Computed values

| Formula | Space group | Method | Result |
|---|---|---|---|
| C$_4$H$_{14}$F$_4$N$_2$O$_2$V | P-1 | r²SCAN+rVV10 | number of 2p electrons per carbon atom in filled states 2.7; centroid of the occupied C 2p PDOS (E$_{VBM}$ = 0) -6.77 eV; number of 2p electrons per oxygen atom in filled states 4.8; centroid of the occupied O 2p PDOS (E$_{VBM}$ = 0) -4.66 eV; number of 2p electrons per fluorine atom in filled states 5.6; centroid of the occupied F 2p PDOS (E$_{VBM}$ = 0) -4.87 eV |
| Pt$_9$InGa$_2$ | P4/mmm | r2SCAN meta-GGA | number of 5d electrons per platinum atom in filled states 8.9; DOS-weighted average of E − E$_F$ over occupied Pt 5d states -3.33 eV; number of 5s electrons per indium atom in filled states 1.2; DOS-weighted average of E − E$_F$ over occupied In 5s states -6.34 eV; number of 5p electrons per indium atom in filled states 2.1; DOS-weighted average of E − E$_F$ over occupied In 5p states -4.74 eV |
| Sr$_4$RhI$_3$ | P2/c | r²SCAN+rVV10 | number of 4d electrons per rhodium atom in filled states 9.1; DOS-weighted average of E − E$_F$ over occupied Rh 4d states -1.93 eV; number of 5p electrons per iodine atom in filled states 5.7; DOS-weighted average of E − E$_F$ over occupied I 5p states -5.45 eV |
| Gd2Zn6Ge3 | P-62m | r2SCAN meta-GGA | number of 4s electrons per germanium atom in filled states 1.5; DOS-weighted average of E − E$_F$ over occupied Ge 4s states -9.45 eV; number of 4p electrons per germanium atom in filled states 3.7; DOS-weighted average of E − E$_F$ over occupied Ge 4p states -3.44 eV |
| La$_2$TiCuAs$_2$O$_2$ | P-4m2 | r2SCAN meta-GGA | number of 5d electrons per lanthanum atom in filled states 1.4; DOS-weighted average of E − E$_F$ over occupied La 5d states -4.74 eV; number of 4f electrons per lanthanum atom in filled states 0.2; DOS-weighted average of E − E$_F$ over occupied La 4f states -3.98 eV; number of 3d electrons per titanium atom in filled states 2.9; DOS-weighted average of E − E$_F$ over occupied Ti 3d states -2.37 eV |
| MgHfIrIn | P4mm | r2SCAN meta-GGA | number of 5d electrons per hafnium atom in filled states 3.1; DOS-weighted average of E − E$_F$ over occupied Hf 5d states -3.03 eV; number of 5d electrons per iridium atom in filled states 8.2; DOS-weighted average of E − E$_F$ over occupied Ir 5d states -3.44 eV; number of 5s electrons per indium atom in filled states 1.2; DOS-weighted average of E − E$_F$ over occupied In 5s states -6.18 eV |
| Ni4Fe4PdS8 | F-43m | r2SCAN meta-GGA | number of 3p electrons per sulfur atom in filled states 4.7; DOS-weighted average of E − E$_F$ over occupied S 3p states -5.00 eV |
| CrPo$_2$ | Pnnm | r²SCAN+rVV10 | number of 3d electrons per chromium atom in filled states 4.9; DOS-weighted average of E − E$_F$ over occupied Cr 3d states -2.23 eV; number of 6p electrons per polonium atom in filled states 4.3; DOS-weighted average of E − E$_F$ over occupied Po 6p states -3.15 eV |